DFT results

Calculations on the (11-20) surface of Tl2MnSnCl6 in R-3 (14.8 Å film) with HSE06 hybrid DFT (remark: not the ground state) yield an ionisation energy of 6.35 eV.
Calculations on the (001) surface of FrGaS2 in C2/c (5.4 Å film) with TASK yield an ionisation energy of 5.05 eV.
Calculations on a (010) slab of BaHOCl in Pnma (film thickness 7.1 Å) with HSE06 hybrid DFT yield an ionisation energy of 6.38 eV.
Calculations on the (110) surface of FrAt in Pm-3m (16.5 Å film) with r2SCAN meta-GGA yield an ionisation energy of 4.92 eV.